At the PBEsol level, In3PSb2 (space group Cm) (on the lattice of In3AsSb2) shows an electronic density of states near the Fermi level (within about 0.2 eV) of 0.423 states/eV per atom.
At the M06-HF level, monoclinic C6H6N2O4S (space group Cc) (at 3 GPa) shows a theoretical minimum vertical band gap of 9.118 eV.
At the r2SCAN+D3(BJ) level, orthorhombic C4 Ge3 Si3 (space group Imm2) (remark: doubtful: it includes the strain energy of another functional's geometry) shows a formation energy of 0.3 eV/atom.
At the SCAN+rVV10 level, triclinic Ag1 Ca4 Mg3 Sr4 (space group P1) (at 4 GPa) (remark: doubtful: the cells may differ in a second way, such as a distortion that only some of them made, so their differences needn't come from the stated change) shows an electronic density of states near the Fermi level (within about 0.4 eV) of 0.870 states/eV per atom.